DFT results

Compound	Symmetry	System	Functional	Remark	Result
Ga$_2$NAs	#115	-	DFT-PBEsol	-	cell volume per atom 16.4 Å³ per atom
tetragonal PtS	-	strained +2.25% in shear between [001] and [100]	PBEsol on HSE06 bands + spin-orbit coupling	-	directionally averaged electron mobility at 300 K 385.0 cm²/(V s)
SrPdCd4	P-6m2	-	SCAN+rVV10	-	cell volume per atom 22.9 Å³ per atom
ZrKF$_5$	#71	(001) in-plane biaxial strain of -1.5%, no out-of-plane cell relaxation	DFT-r2SCAN	-	strain-induced change in total energy 3.360 meV/atom; mean in-plane stress σ$_∥$ (positive = tensile) -1.864 GPa
CuNiTe	#216	(001) in-plane biaxial strain of -3%, no out-of-plane cell relaxation	HISS+SOC	-	theoretical electronic band gap 0.00 eV
LaAu2Zn2	Fmmm	-	DFT-r2SCAN	-	cell volume per atom 20.9 Å³ per atom
Ba$_4$N$_2$FI	#166	-	DFT-HSE06	-	lowest ω$_{opt}$(Γ) (< 0 if imaginary) 24.20 cm^-1
CuNO$_3$	#167	-	DFT-PBEsol	-	Debye characteristic temperature from elastic data 333.8 K
CoP$_2$O$_6$	#162	-	DFT-HSE06	not the ground state; without LO-TO splitting	ω$_{max}$(Γ) 905 cm^-1
Ni$_6$NbSi	#187	-	DFT-HSE06	-	density of states N(E) averaged over approximately E$_F$ ± 0.2 eV 0.252 states/eV per atom
Zn$_5$Co	#155	-	r2SCAN+rVV10	-	density of states N(E) averaged over approximately E$_F$ ± 0.2 eV 0.405 states/eV per atom
wurtzite BAs	-	at 8 GPa	DFT-r2SCAN	-	volumetric strain -4.941 %